Crystal, Symmetry, System, Method, Surface energy per unit area [J/m2]
intermetallic Fe8Ir, I4/mmm, (210) surface, r²SCAN, 2.60
CoSn, P213, "(201) surface, no spin", PBEsol, 1.35
YScO2(O2), Cm, (201) surface, r²SCAN, 1.04
C15H8O2NF3, Cc, (10-1) surface, r2SCAN+rVV10, 0.12
intermetallic FeCo, Fd-3m, (110) surface, r²SCAN, 2.55
intermetallic La2Ni4Zn5, Fmmm, "(130) surface, spin polarization neglected", r²SCAN, 1.19
Nb4CoSi, P4/mcc, "(210) surface, no spin", PBEsol, 2.92
AsCd2Ge2P3, C2, (210) surface, r²SCAN, 0.71